First-principles data

Al2AsP (P-4m2)
functional: PET-OMAD-S (machine-learned potential)
volume: 21.6 Å³/atom

CuAu-type PtNi, (110) slab, 5.8 Å slab
functional: PET-OMat-S (machine-learned potential)
surface formation energy: 2.17 J/m2

HfSn3S8 (P1), neutral S vacancy (site 2 of 8), 24-atom cell, from the pure elements
functional: PBE+D3(BJ)
formation enthalpy: 1.78 eV

B2 RuZr (Pm-3m, No. 221), (110) slab, 13.7 Å slab
functional: DFT (PBE)
density of states within about 0.2 eV of the Fermi energy: 0.601 states/eV per atom

CaKCO₃F (P-6m2, No. 187)
functional: r2SCAN meta-GGA
calculated largest gap near E_F: 4.963 eV
calculated HOMO-LUMO gap: 4.963 eV

Pd2HgCoO4 (C2/m), (100) surface, 11.8 Å film
functional: DFT-LDA
surface formation energy: 2.00 J/m2

TaTiGe₂Si₂ (F222, No. 22)
functional: MACE-MPA-0 (machine-learned potential)
volume: 15.2 Å³/atom

Sn₃Ce (Pm-3m, No. 221)
functional: DFT (PBE)
a: 4.719 angstrom
density ρ: 7.842 g/cm^3
⟨d_NN⟩: 3.337 angstrom
closest atom–atom distance: 3.337 angstrom
observed: a = 4.711 Å (cubic)

GeSb₂S₄ (R3m, No. 160), Pb dopant on a Sb site (PbSb) (site 1 of 2), site fraction 1/8
functional: rev-vdW-DF2
a: 3.862 angstrom
c-axis lattice parameter: 37.68 angstrom
average of the 6 shortest interatomic distances from the doping site: 2.905 angstrom
relative variation of the volume per atom: -0.103 %

wurtzite cadmium selenide, (10-10) slab, 11.4 Å slab
functional: PET-MAD-S 1.6 (machine-learned potential)
surface formation energy: 0.32 J/m2

hcp Rh (P63/mmc), (10-11) surface, 12.3 Å film
functional: SCAN
work function Φ: 5.11 eV
observed: Rh (Fm-3m): work function 4.65 eV (mean of literature values, surface cleanliness less certain)

ordered In₀.₅Ga₀.₅P₀.₅Sb₀.₂₅As₀.₂₅ (Cm, No. 8)
functional: WC
volume: 26.0 Å³/atom

GeSn2N4 (P21/m)
functional: DFT (PBEsol)
a: 8.523 angstrom
b lattice parameter: 3.309 angstrom
c-axis lattice parameter: 8.610 angstrom
density ρ: 5.727 g/cm^3
⟨d_NN⟩: 1.923 angstrom
β angle of the conventional unit cell: 119.1 °

W₃VTi₂N₆ (Imm2, No. 44)
functional: MACE-MPA-0 (machine-learned potential)
volume: 9.6 Å³/atom

TaSiC2 (P63mc), neutral Si-on-C antisite (next to 1 Si and 3 Ta), 32-atom cell, from the pure elements
functional: PET-OMAD-S (machine-learned potential)
formation enthalpy: 2.71 eV

scandium monotelluride (P6₃/mmc, No. 194), Cl dopant on a Te site (ClTe) (site 1 of 2), x_Cl = 25%
functional: DFT (PBE)
density of states within about 0.4 eV of the Fermi energy: 0.843 states/eV per atom

ZrGe₃O₈ (Immm, No. 71), Nb dopant on a Ge site (NbGe) (site 2 of 2), site fraction 1/6
functional: r2SCAN meta-GGA
total spin moment per cell: 0.958 μB
largest on-site spin moment: 0.693 μB

ordered Ge₁.₅Si₁.₅N₄ (R3, No. 146), neutral Ge-on-Si antisite (GeSi), 28 atoms/cell
functional: HSE06@PBE
calculated largest gap near E_F: 4.488 eV
calculated HOMO-LUMO gap: 4.488 eV

ordered Si₀.₅Ge₀.₅ (C2/m, No. 12), neutral Cu at an interstitial site (Cuᵢ), Si-rich limit, 36-atom supercell under -1% (11-20) biaxial strain ({110} of the parent cubic lattice)
functional: DFT-LDA
remark: doubtful
formation enthalpy: 1.55 eV

titanium disilicide, (010)-oriented film, around 8 angstroms thick, outermost silicon swapped out for aluminum
functional: DFT-LDA
density of states within about 0.2 eV of the Fermi energy: 0.690 states/eV per atom

4H-tin(IV) sulfide (P6₃mc, No. 186), isolated sheet, 3 monolayers
functional: PBEsol+D3(BJ)
remark: doubtful
ionization potential (IP): 6.29 eV
observed: SnS2 (P-3m1): ionisation energy 6.44 eV (single crystal, 300 K, slight surface contamination, possible band bending, XPS)

Bi2Ge2O7 (Fd-3m)
functional: DFT (PBE)
volume: 12.4 Å³/atom

lithium calcium silicate (I-42m, No. 121), (100) slab, 12.6 Å slab
functional: DFT (PBEsol)
⟨d_NN⟩: 1.793 angstrom
z_max − z_min of the slab's atomic positions: 11.88 angstrom
closest atom–atom distance: 1.623 angstrom

CuAu3 (Pm-3m), (111) surface, 4.6 Å film
functional: r2SCAN meta-GGA
work function Φ: 5.32 eV

ordered Mg₀.₂₅Cd₀.₂₅Hg₀.₂₅Zn₀.₂₅Te (I-4, No. 82)
functional: DFT-LDA
density ρ: 6.030 g/cm^3
⟨d_NN⟩: 2.672 angstrom
a: 6.306 angstrom
c-axis lattice parameter: 12.64 angstrom
average bond length from Cd to its 4 closest atoms: 2.776 angstrom
average bond length from Hg to its 4 closest atoms: 2.803 angstrom

ordered Sn₀.₂₅Si₁.₂₅Ge₀.₅C (P1, No. 1)
functional: DFT (PBEsol)
a: 3.221 angstrom
b lattice parameter: 5.736 angstrom
c-axis lattice parameter: 9.299 angstrom

MgGePb₂N₄ (I-4, No. 82), In dopant on a Ge site (InGe), site fraction 1/4
functional: DFT (PBEsol)
density of states within about 0.4 eV of the Fermi energy: 0.234 states/eV per atom

GaAs (P3m1), Si substituting for Ga, 1 in 18
functional: DFT (PBEsol)
calculated largest gap near E_F: 0.316 eV
calculated HOMO-LUMO gap: 0.000 eV
observed: undoped GaAs (phase not stated): band gap 1.4 eV (direct, absorption edge)

gadolinium(III) oxide (Ia-3, No. 206), neutral interstitial O (Oᵢ), 40-atom cell, Gd-rich growth conditions
functional: PET-OMat-S+D3(BJ) (machine-learned potential)
formation enthalpy: 5.84 eV

ordered Ga₀.₇₅Al₀.₂₅Sb₀.₅As₀.₅ (Pm, No. 6)
functional: PET-OMat-S (machine-learned potential)
bulk modulus: 52 GPa

NiAg2Al3 (P4/mmm), neutral Al-on-Ni antisite, 24-atom cell, from the pure elements
functional: MACE-MPA-0 (machine-learned potential)
formation enthalpy: 2.18 eV

C (R-3m), sheet, 5 layers
functional: DFT-LDA
cleavage energy: 0.17 J/m2